Relaxed structures from a DFT study of the etch step *Ti + *OH + HCl(g) → *Ti-Cl + H2O(g) (HCl turning OH into H2O) on hydroxylated anatase TiO2(001), with 4.7 terminal OH per nm²

They can include metastable forms and reference structures, such as a clean host or a free molecule. Learned potentials proposed many of the starting structures, and made any amorphous part.

A slab (ClH11O77Ti36), relaxed in r2SCAN+rVV10 with the first 63 atoms held:
125
Lattice="11.3252 0 0 0 11.3252 0 0 0 25" pbc="T T F"
H 8.209 0.358 6
H 1.219 0.565 6.51
H 5.074 3.08 6.616
O 7.602 0.597 6.709
H 11.316 2.146 6.725
O 0.296 0.587 6.818
O 3.492 0.589 6.821
H 3.692 1.567 6.768
H 7.426 2.144 6.76
O 11.254 3.138 6.788
O 4.137 3.077 6.883
O 7.269 3.125 6.881
O 0.017 5.879 7.621
O 3.733 5.895 7.627
O 7.56 5.909 7.598
O 11.28 9.149 7.622
O 3.805 9.166 7.598
O 7.571 9.197 7.658
Ti 11.31 4.165 8.206
Ti 3.755 10.856 8.22
Ti 7.536 10.867 8.233
Ti 3.772 4.221 8.28
Ti 7.527 4.213 8.252
Ti 11.322 10.812 8.269
Ti -0.001 7.499 8.414
Ti 3.772 7.538 8.405
Ti 7.549 7.511 8.417
O 5.666 11.151 8.643
O 1.909 3.917 8.657
O 9.411 4.004 8.693
O 9.453 11.131 8.65
O 5.644 4.198 8.778
O 5.663 7.532 8.775
O 9.434 7.519 8.785
O 1.884 7.566 8.78
O 1.871 10.9 8.752
O 3.765 3.738 10.233
O 7.541 3.722 10.218
O 11.323 3.737 10.187
O 7.551 11.246 10.197
O 11.315 11.25 10.237
O 3.781 11.277 10.204
O 3.774 7.502 10.328
O 7.546 7.479 10.333
O 11.324 7.494 10.337
Ti 1.874 3.714 10.639
Ti 9.431 3.734 10.633
Ti 5.655 11.305 10.639
Ti 9.438 11.298 10.65
Ti 5.659 3.75 10.664
Ti 1.887 7.501 10.727
Ti 5.658 7.518 10.728
Ti 9.437 7.509 10.728
Ti 1.89 11.271 10.658
O 1.876 1.839 11.058
O 5.665 1.846 11.059
O 9.434 1.844 11.06
O 1.883 5.615 11.093
O 5.657 5.631 11.125
O 9.435 5.617 11.103
O 1.894 9.389 11.119
O 5.66 9.404 11.093
O 9.427 9.398 11.096
O 1.861 11.292 12.649
O 5.671 11.293 12.61
O 9.441 11.295 12.638
O 1.877 3.718 12.671
O 5.655 3.724 12.694
O 9.437 3.727 12.683
O 1.891 7.503 12.693
O 5.655 7.521 12.698
O 9.428 7.511 12.679
Ti 1.873 9.407 13.032
Ti 5.668 9.413 13.021
Ti 9.43 9.416 13.025
Ti 1.881 1.85 13.104
Ti 5.657 1.837 13.087
Ti 9.435 1.87 13.097
Ti 1.882 5.592 13.115
Ti 5.662 5.594 13.126
Ti 9.432 5.61 13.128
O 7.549 9.401 13.421
O 11.316 9.375 13.424
O 3.77 9.451 13.401
O 3.764 1.824 13.524
O 7.556 1.817 13.515
O 3.774 5.64 13.542
O 11.314 1.816 13.554
O 0.005 5.613 13.552
O 7.534 5.617 13.565
O 5.668 1.509 15.001
O 9.437 5.925 15.041
O 9.434 9.411 14.981
O 1.879 9.452 14.979
O 5.658 9.475 14.967
O 1.882 1.679 15.076
O 9.419 1.706 15.096
O 1.912 5.802 15.076
O 5.628 5.778 15.108
Ti 7.545 9.397 15.344
Ti 11.317 9.388 15.34
Ti 3.772 9.459 15.3
Ti 0.001 1.423 15.528
Ti 3.78 1.417 15.511
Ti 7.551 1.394 15.486
Ti 3.771 6.09 15.511
Ti 11.324 6.055 15.535
Ti 7.55 6.06 15.551
O 3.782 7.772 16.005
O 0.032 7.779 16.13
O 7.501 7.78 16.133
O 3.744 11.059 16.139
O 7.578 11.055 16.126
O 11.298 11.084 16.104
O 7.277 2.485 16.946
O 11.297 5.015 16.934
O 3.973 2.398 16.969
H 7.586 4.051 17.045
O 7.629 5.042 16.97
O 0.01 2.446 17.063
H 11.313 4.031 17.079
H 3.808 3.326 17.24
H 6.374 2.444 17.3
Cl 3.684 5.24 17.615
H 11.132 2.051 17.917

A slab (ClH11O77Ti36), relaxed in r2SCAN+rVV10 with the first 63 atoms held:
125
Lattice="11.3252 0 0 0 11.3252 0 0 0 25" pbc="T T F"
H 8.209 0.358 6
H 1.219 0.565 6.51
H 5.074 3.08 6.616
O 7.602 0.597 6.709
H 11.316 2.146 6.725
O 0.296 0.587 6.818
O 3.492 0.589 6.821
H 3.692 1.567 6.768
H 7.426 2.144 6.76
O 11.254 3.138 6.788
O 4.137 3.077 6.883
O 7.269 3.125 6.881
O 0.017 5.879 7.621
O 3.733 5.895 7.627
O 7.56 5.909 7.598
O 11.28 9.149 7.622
O 3.805 9.166 7.598
O 7.571 9.197 7.658
Ti 11.31 4.165 8.206
Ti 3.755 10.856 8.22
Ti 7.536 10.867 8.233
Ti 3.772 4.221 8.28
Ti 7.527 4.213 8.252
Ti 11.322 10.812 8.269
Ti -0.001 7.499 8.414
Ti 3.772 7.538 8.405
Ti 7.549 7.511 8.417
O 5.666 11.151 8.643
O 1.909 3.917 8.657
O 9.411 4.004 8.693
O 9.453 11.131 8.65
O 5.644 4.198 8.778
O 5.663 7.532 8.775
O 9.434 7.519 8.785
O 1.884 7.566 8.78
O 1.871 10.9 8.752
O 3.765 3.738 10.233
O 7.541 3.722 10.218
O 11.323 3.737 10.187
O 7.551 11.246 10.197
O 11.315 11.25 10.237
O 3.781 11.277 10.204
O 3.774 7.502 10.328
O 7.546 7.479 10.333
O 11.324 7.494 10.337
Ti 1.874 3.714 10.639
Ti 9.431 3.734 10.633
Ti 5.655 11.305 10.639
Ti 9.438 11.298 10.65
Ti 5.659 3.75 10.664
Ti 1.887 7.501 10.727
Ti 5.658 7.518 10.728
Ti 9.437 7.509 10.728
Ti 1.89 11.271 10.658
O 1.876 1.839 11.058
O 5.665 1.846 11.059
O 9.434 1.844 11.06
O 1.883 5.615 11.093
O 5.657 5.631 11.125
O 9.435 5.617 11.103
O 1.894 9.389 11.119
O 5.66 9.404 11.093
O 9.427 9.398 11.096
O 1.853 11.283 12.646
O 5.695 11.286 12.617
O 9.41 11.293 12.638
O 1.875 3.721 12.673
O 5.664 3.73 12.685
O 9.432 3.727 12.675
O 1.887 7.51 12.689
O 5.671 7.527 12.687
O 9.411 7.513 12.687
Ti 1.884 9.406 13.046
Ti 5.653 9.417 13.032
Ti 9.419 9.418 13.033
Ti 1.973 1.832 13.089
Ti 5.617 1.843 13.078
Ti 9.36 1.865 13.085
Ti 1.969 5.604 13.09
Ti 5.634 5.606 13.117
Ti 9.366 5.607 13.102
O 3.774 1.745 13.408
O 3.766 9.448 13.421
O 7.545 9.397 13.433
O 11.309 9.403 13.435
O 11.299 1.745 13.504
O 7.544 1.778 13.502
O 0.003 5.714 13.483
O 3.781 5.714 13.474
O 7.538 5.664 13.536
O 5.668 1.678 15.023
O 1.861 9.411 15.002
O 5.659 9.411 14.99
O 9.431 9.409 14.996
O 1.888 1.828 15.09
O 9.381 1.856 15.113
O 1.891 5.62 15.092
O 5.664 5.715 15.095
O 9.433 5.677 15.066
H 2.707 3.726 15.218
Ti 0.026 1.655 15.335
Ti 0.024 5.838 15.326
Ti 3.764 9.432 15.327
Ti 7.536 9.375 15.341
Ti 11.314 9.407 15.321
O 3.65 3.713 15.423
Ti 7.546 1.426 15.508
Ti 3.833 5.839 15.63
Ti 7.55 6.002 15.559
Ti 3.867 1.675 15.684
O 11.193 3.743 15.947
O 3.739 7.632 15.863
O 11.322 7.58 15.867
O 3.734 11.153 15.938
O 11.297 11.24 15.874
O 7.564 7.726 16.103
O 7.56 11.067 16.073
H 10.251 3.75 16.175
O 7.282 2.424 17.037
O 7.61 4.989 16.991
H 7.486 4.006 17.101
O 4.251 2.09 17.409
H 6.406 2.276 17.442
H 4.138 3.033 17.634
Cl 3.96 5.375 17.857
